Computed values

K2Th(BO3)2 (space group No. 166) was studied in DFT (r2SCAN), where its quadrupole coupling size (Th) equals 1376 MHz, its highest NQR line (Th) equals 413 MHz, its field gradient Vzz (B) equals 2.67 ×10²¹ V/m², its field gradient's asymmetry (B) equals 0.00, its quadrupole coupling size (B) equals 2.62 MHz and its highest NQR line (B) equals 1.31 MHz. Within DFT (r2SCAN), BaRu2Si2 (space group No. 139) is found to have a quadrupole coupling size (Ru) of 99.3 MHz, a highest NQR line (Ru) of 29.8 MHz, a field gradient Vzz (Si) of 4.32 ×10²¹ V/m² and a field gradient's asymmetry (Si) of 0.00.